Computed values

pristine Ir(111) slab, band of the umbrella of CH3 bonded to Si (3 modes per cell) at the reacting site after the step SiHMe3 → SiMe3* + H*, 1.0 nm² cell; rev-vdW-DF2 (remark: such values missed their lab check in r2SCAN+rVV10; the product may have lower forms); intensity-weighted band centre (harmonic): 1227 cm⁻¹
low quartz (silicon(IV) oxide), S_{O}-Ga_{Si} associate, charge +2, C1 symmetry, local vibrational mode: the only one, mainly a stretch of O-S, in a phonon gap; r²SCAN (remark: its lab check passed, but had no case like this; may lie within the host's longitudinal optical band); harmonic wavenumber ν̃: 893 cm⁻¹; harmonic LVM frequency with the defect's S as S-34 instead of S-32: 886 cm⁻¹
wurtzite aluminium nitride [P6_3mc], Li_{Al}-B_{Al} associate, charge -2, C1 symmetry, local vibrational mode: the only one, mainly a stretch of N-B; PBEsol at r²SCAN's lattice (remark: may lie within the host's longitudinal optical band); harmonic wavenumber ν̃: 904 cm⁻¹
bare Mo(110), band of the umbrella of CH3 bonded to Mo and Si (mixed with the antisymmetric deformation of CH3 bonded to Mo and Si; 3 modes per cell) at the reacting site before the step Cl* + SiMe3* → SiMe3Cl (earlier: SiMe3Cl dissociates at its bond to Cl), 1.1 nm² cell; rev-vdW-DF2 (remark: such values missed their lab check in r2SCAN+rVV10); intensity-weighted band centre (harmonic): 1298 cm⁻¹
pristine Ru(0001) slab, band of the symmetric Ru-C stretch of CH3 bonded to three Ru (one mode per cell) at the reacting site after the step SiMe3* → SiMe2* + Me* (earlier: SiMe3(NMe2) dissociates at its bond to NMe2), 1.0 nm² cell; rev-vdW-DF2 (remark: such values missed their lab check in r2SCAN+rVV10; the product may have lower forms); band position (harmonic approximation): 392 cm⁻¹
α-Al2O3 [R-3c], Si on Al's site next to interstitial O, charge -3, C1 symmetry, local vibrational mode: the only one found about its light atoms, mostly of atoms other than the defect's Si and O; r²SCAN (remark: its lab check passed, but had no case like this; may depend on the cell's size and k-points); harmonic wavenumber ν̃: 957 cm⁻¹; harmonic wavenumber after ¹⁶O → ¹⁸O isotopic substitution of the defect's oxygen: 953 cm⁻¹; harmonic wavenumber after ¹⁶O → ¹⁸O isotopic substitution of one oxygen atom 1.78 Å from the defect's silicon: 931 cm⁻¹
clean Si(001)-2×1, band of the scissor of SnH2 bonded to Ge (one mode per cell) at the reacting site after the step SnH4(g) → SnH3* + H* (at neighbouring atoms of two dimers in one row (bare Si and bare Ge)), 2.4 nm² cell; r²SCAN+rVV10 (remark: the product may have lower forms); band position (harmonic approximation): 674 cm⁻¹; harmonic frequency with H replaced by D: 480 cm⁻¹
monoclinic zirconium oxide [P2_1/c], Si_{Zr}-N_{O} associate, charge +2, at a 3-fold site of O, C1 symmetry, local vibrational mode: the only one, mainly a stretch of O-N; HSE06 at r²SCAN's lattice (remark: its lab check passed, but had no case like this); harmonic wavenumber ν̃: 1138 cm⁻¹
CuAu-I ordered In0.5Ga0.5As [P-4m2], V_{In}-Si_{Ga} associate, In and Ga in alternate (001) planes (the real alloy is mostly random), charge 0, C1 symmetry, local vibrational mode: the 3rd highest of 3; RPBE at r²SCAN's lattice; vibrational wavenumber in the harmonic approximation using a cell with 64 sites and a single k point: 329 cm⁻¹
InGaZnO4 (amorphous, surface OH: 6.9 nm⁻²), band of the Al-O stretch of O bonded to Al, Ga and In (mixed with the Ga-O stretch of O bonded to Al, Ga and In; the higher in wavenumber of 2 such; one mode per cell) at the reacting site after the step O-H* + O-AlMe2* → (O)2AlMe* + CH4 (earlier: AlMe3 monomer binds at O-H and loses Me as CH4), 1.2 nm² cell; r²SCAN+rVV10 (remark: such values missed their lab check in r2SCAN+rVV10; one small patch, and a learned potential made the glass; noisy force constants; the product may have lower forms); band position (harmonic approximation): 777 cm⁻¹; harmonic frequency with H replaced by D: 770 cm⁻¹
hexagonal gallium mononitride, N_{i}-Sn_{Ga} associate, charge 0, C1 but nearly Cs symmetry, local vibrational mode: the 3rd highest of 4, in a phonon gap; r²SCAN (remark: its lab check passed, but had no case like this); harmonic wavenumber ν̃: 510 cm⁻¹; harmonic frequency ω with nitrogen-15 substituted for the defect's nitrogen-14 atom: 504 cm⁻¹; harmonic frequency with ¹⁵N substituted for ¹⁴N at an N site 1.57 Å from the defect N atom: 504 cm⁻¹
2H-molybdenum(IV) sulfide, C_{S}-C_{S} associate, 2H polytype, at the measured lattice, charge 0, D3h symmetry, local vibrational mode: the highest of 5, shared by the defect's C and C; r²SCAN; harmonic wavenumber ν̃: 712 cm⁻¹; harmonic frequency with both ¹²C atoms of the defect replaced by ¹³C: 686 cm⁻¹